DFT results

| compound | system | theory | remark | electronic reaction energy ΔE_r [eV] | ΔG at 200 °C with each gas at 1 bar [eV] | ΔG at 300 °C with each gas at 1 bar [eV] | ΔG at 400 °C with each gas at 1 bar [eV] |
|---|---|---|---|---|---|---|---|
| reaction Mo(N(CH3)2)4(g) + 20/3 O3(g) → Mo(s) + 8 CO2(g) + 12 H2(g) + 4 NO(g) | - | RPBE//rev-vdW-DF2 | this method missed its lab check, putting depositions too far uphill | -35.48 | -47.64 | -49.72 | -51.81 |
| reaction 2 NiCp2(g) + SiH3N(CH3)2(g) → Ni2Si(s) + 4 CpH(g) + CH3NCH2(g) | - | r²SCAN+rVV10//rev-vdW-DF2 | this method missed its lab check, putting depositions too far uphill | -1.23 | -2.58 | -2.87 | -3.14 |
| reaction Ni(CH2CHCH2)2(g) + 3 Al(CH3)3(g) → NiAl3(s) + 15/2 C2H2(g) + 11 H2(g) | - | RPBE//rev-vdW-DF2 | this method missed its lab check, putting depositions too far uphill | 18.36 | 7.76 | 6.02 | 4.26 |
| reaction IrCp(CO)2(g) + 5 NH3(g) → Ir(s) + 5 HCN(g) + 2 CO(g) + 15/2 H2(g) | - | RPBE//rev-vdW-DF2 | this method missed its lab check, putting depositions too far uphill | 10.74 | 3.41 | 2.26 | 1.10 |
| reaction Ta(CH3O)5(g) + 2 SiCl4(g) → TaSi2(s) + 5 CO(g) + 7/2 H2(g) + 8 HCl(g) | - | optB88-vdW//rev-vdW-DF2 | this method missed its lab check, putting depositions too far uphill | 16.81 | 6.22 | 4.40 | 2.57 |
| reaction Ni(CH2CHCH2)Cp(g) + SiH2Cl2(g) → NiSi(s) + 8/5 CpH(g) + 1/5 H2(g) + 2 HCl(g) | - | RPBE//rev-vdW-DF2 | this method missed its lab check, putting depositions too far uphill | 0.26 | -0.90 | -1.12 | -1.34 |
| reaction Ru(acac)3(g) + 19/2 O3(g) → Ru(s) + 9 CO2(g) + 6 CO(g) + 21/2 H2O(g) | acac: acetylacetonate | optB88-vdW//rev-vdW-DF2 | this method missed its lab check, putting depositions too far uphill | -64.71 | -75.48 | -77.68 | -79.85 |
| the reaction Co(EtCp)2(g) + Al(CH3)3(g) → CoAl(s) + 31/14 cyclo[C(CHCH3)CHCHCHCH](g) + 23/14 H2(g) + 3/2 CH4(g) | - | r²SCAN+rVV10//rev-vdW-DF2 | this method missed its lab check, putting depositions too far uphill | 1.13 | -1.11 | -1.50 | -1.89 |
| reaction 3/4 RhSi(s) + SiHCl3(g) → 1/4 Rh3Si4(s) + 3/4 SiCl4(g) + 1/2 H2(g) | - | optB88-vdW//rev-vdW-DF2 | not checked against measurements | 0.02 | -0.05 | -0.06 | -0.07 |
| reaction Sc(Me-amd)Cp2(g) + 3 Al(CH3CH(CH2)CH3)3(g) → Al3Sc(s) + 2 CpH(g) + 3 CH3CH(CH3)CH3(g) + 6 CH3C(CH2)CH3(g) + CH3CHNCH3(g) + HCN(g) + H2(g) | Me-amd: N,N'-dimethylacetamidinate | RPBE//rev-vdW-DF2 | this method missed its lab check, putting depositions too far uphill | 3.37 | -4.57 | -6.06 | -7.54 |
| reaction Mo(PF₃)₆(g) + 2/3 Si₃H₈(g) → MoSi₂(s) + 6 PF₃(g) + 8/3 H₂(g) | - | RPBE//rev-vdW-DF2 | this method missed its lab check, putting depositions too far uphill | 0.31 | -5.00 | -6.00 | -6.98 |
| the reaction Rh(MeCp)(chd)(g) + 5/4 HCHO(g) → Rh(s) + 2 C6H6(g) + 5/4 CO(g) + 11/4 H2(g) | chd: 1,3-cyclohexadiene | optB88-vdW//rev-vdW-DF2 | this method missed its lab check, putting depositions too far uphill | -0.08 | -2.91 | -3.39 | -3.87 |